Calculations on the rock-salt InN(001) surface (slab thickness = 7.0 Å) with DFT-r2SCAN (remark: doubtful) yield a work function of 4.3 eV.

Calculations on the monoclinic Pt4GeSi(010) surface (C2/m) (slab thickness = 4.0 Å) with DFT-r2SCAN yield a work function of 5.3 eV.